{"formula": "IrB3", "sg": "P-6m2", "case": "neutral B vacancy (4-fold site), 72-atom cell, Ir-rich", "xc": "GAM", "remark": "doubtful", "formation energy [eV]": 1.21}
{"formula": "LuNiIn₂", "sg": "Cmcm", "xc": "r²SCAN", "bulk modulus [GPa]": 94}
{"formula": "TlFeS2", "sg": "C2/m", "case": "neutral Fe vacancy, 32-atom cell", "xc": "r²SCAN", "remark": "doubtful: the cells may be in different spin or electronic states, so their differences needn't come from the stated change", "density of states within about 0.4 eV of the Fermi level [states/eV per atom]": 0.359}
{"formula": "Y2Ni2Sn", "sg": "Immm", "case": "(010) surface, 11.1 Å film", "xc": "r2SCAN+rVV10", "work function [eV]": 3.90}